Within GFN1-xTB (tight binding), ordered Ga0.5Al0.5P (Cm, No. 8) (under biaxial strain of +3% in the (010) plane) is found to have an energy relative to the unstrained cell of 16.91 meV/atom and a mean in-plane stress, positive in tension of 3.994 GPa.
Within r²SCAN, Hf2O8SiSn (I-4m2, No. 119) (under biaxial strain of +2% in the (001) plane) is found to have an energy relative to the unstrained cell of 10.10 meV/atom and a mean in-plane stress, positive in tension of 6.914 GPa.
rock-salt sodium iodide (+2.4% equibiaxial strain in (001), other strain components zero) was studied in MACE-MPA-0 (machine-learned potential), where its energy relative to the unstrained cell equals 4.173 meV/atom and its mean in-plane stress, positive in tension equals 0.743 GPa.
CuAu-ordered Ga0.5Al0.5N (+1.5% shear deformation between [110] and [001]) was studied in GGA-PBEsol, where its energy relative to the unstrained cell equals 1.246 meV/atom and its shear stress equals 2.448 GPa.
Ba2O6SnTi (Pmm2, No. 25) (under biaxial strain of +1.5% in the (001) plane) was studied in GGA-PBE, where its energy relative to the unstrained cell equals 5.232 meV/atom and its mean in-plane stress, positive in tension equals 3.900 GPa.
ZrNb3Mo2N6 (P3m1) (+1.2% biaxial strain in the (0001) plane) was studied in PET-OMAD-S (machine-learned potential), where its energy relative to the unstrained cell equals 5.142 meV/atom and its mean in-plane stress, positive in tension equals 6.297 GPa.
Within MACE-MPA-0 (machine-learned potential), Ge6Hf4Ni7 (Im-3m, No. 229) (uniaxially strained by +1.6% along [001]) is found to have an energy relative to the unstrained cell of 2.391 meV/atom and a uniaxial stress, positive in tension of 3.281 GPa.
Within WC, AsIZn2 (R3m, No. 160) (+2% equibiaxial strain in (0001), other strain components zero) is found to have an energy relative to the unstrained cell of 7.759 meV/atom and a mean in-plane stress, positive in tension of 2.226 GPa.
face-centered cubic platinum (under biaxial strain of +1.2% in the (111) plane) was studied in GGA-PBE (remark: doubtful: it includes the strain energy of another functional's geometry), where its energy relative to the unstrained cell equals -8.450 meV/atom.
NaMgF3 (Pnma) (+4.5% uniaxial strain along [100]) was studied in PBE+D3, where its energy relative to the unstrained cell equals 8.036 meV/atom and its uniaxial stress, positive in tension equals 4.820 GPa.
Al8CuMo2Ru (Pmm2, No. 25) (+2% equibiaxial strain in (001), other strain components zero) was studied in PET-OMAD-S (machine-learned potential), where its energy relative to the unstrained cell equals 13.00 meV/atom and its mean in-plane stress, positive in tension equals 5.698 GPa.
IrMo4Pt3 (Pmm2, No. 25) (under biaxial strain of -2.25% in the (001) plane) was studied in PET-MAD-S 1.6 (machine-learned potential), where its energy relative to the unstrained cell equals 26.79 meV/atom and its mean in-plane stress, positive in tension equals -13.34 GPa.
Within PET-OMat-S (machine-learned potential), zinc arsenide (Ia-3, No. 206) (under biaxial strain of +2% in the (001) plane) is found to have an energy relative to the unstrained cell of 3.782 meV/atom and a mean in-plane stress, positive in tension of 1.382 GPa.
Within MACE-MPA-0 (machine-learned potential), SnSi3C4 (P-43m) (-3.6% uniaxial strain along [111]) is found to have an energy relative to the unstrained cell of 17.12 meV/atom and a uniaxial stress, positive in tension of -13.27 GPa.
NiPt (R-3m, No. 166) (uniaxially strained by -1.2% along [0001]) was studied in MEAM (force field), where its energy relative to the unstrained cell equals 1.317 meV/atom and its uniaxial stress, positive in tension equals -2.665 GPa.
Within PET-OMat-S (machine-learned potential), Au2CuSn3 (Cm, No. 8) (under biaxial strain of -2% in the (010) plane) is found to have an energy relative to the unstrained cell of 6.170 meV/atom and a mean in-plane stress, positive in tension of -2.200 GPa.
Ca4O5Zn (I4/mmm, No. 139) (uniaxially strained by +1.5% along [001]) was studied in GGA-PBE, where its energy relative to the unstrained cell equals 1.421 meV/atom and its uniaxial stress, positive in tension equals 2.364 GPa.
Within DFT-LDA, Si2GeSn (P-4m2) (+1% biaxial strain in the (110) plane, other dimensions held) is found to have an energy relative to the unstrained cell of 2.386 meV/atom and a mean in-plane stress, positive in tension of 1.626 GPa.
Within rigid-ion Morse (force field), zirconium dioxide (P4_2/nmc, No. 137) (under biaxial strain of +1.5% in the (001) plane) (remark: doubtful) is found to have an energy relative to the unstrained cell of 11.20 meV/atom and a mean in-plane stress, positive in tension of 10.57 GPa.
Within SevenNet-l3i5 (machine-learned potential), Ba4HfO6 (R-3c, No. 167) (uniaxially strained by +1.5% along [0001]) is found to have an energy relative to the unstrained cell of 2.178 meV/atom and a uniaxial stress, positive in tension of 2.440 GPa.
WMoO6 (P21) (+2% biaxial strain in the (001) plane) was studied in GGA-PBE, where its energy relative to the unstrained cell equals 3.719 meV/atom and its mean in-plane stress, positive in tension equals 2.120 GPa.
Within PET-OMAD-S (machine-learned potential), ordered SnS0.2Te0.8 (I4/mmm, No. 139) (under biaxial strain of -0.5% in the (001) plane) is found to have an energy relative to the unstrained cell of 0.620 meV/atom and a mean in-plane stress, positive in tension of -0.667 GPa.
As4Ba4MgZn (I222, No. 23) (under biaxial strain of -1.5% in the (001) plane) was studied in PET-OMat-S (machine-learned potential), where its energy relative to the unstrained cell equals 3.316 meV/atom and its mean in-plane stress, positive in tension equals -1.135 GPa.
Ag2Cu3Se4 (P-43m, No. 215) (under biaxial strain of +0.8% in the (001) plane) was studied in GGA-PBEsol, where its energy relative to the unstrained cell equals 0.367 meV/atom and its mean in-plane stress, positive in tension equals 0.367 GPa.